LAK gives monoclinic AlGa2InO6 [Cm, #8] (remark: doubtful: it includes the strain energy of another functional's geometry) a heat of formation of -2.41 eV atom⁻¹.